Calculated properties

PET-OMat-S (machine-learned potential) predicts that BaCuSnTe4 (I-4) (remark: without LO-TO splitting) has a highest Γ-point phonon frequency of 177 cm-1.
MACE-MPA-0 (machine-learned potential) gives orthorhombic H2 Nb1 Sc1 (Pmmm) (+2.4% uniaxial deformation along [100]) (remark: without LO-TO splitting) a highest Γ-point phonon frequency of 1349 cm-1.